* As_Ti in TiSi2(111) (C54 phase, Si-terminated, site depth 1.0 Å), off-site relaxation of As, indices for a cell with a < b < c: BEEF-vdW on rescaled rev-vdW-DF2 geometries (remark: the same calculation in rev-vdW-DF2 missed its lab check on pure metals; the clean surface is partly reconstructed) reaction energy of As-for-Ti substitution by AsH3 gas, with 3/2 H2(g) and solid Ti as by-products 1.29 eV, E_segr from a like site at 4.7 Å depth to this site (negative if exothermic) -2.41 eV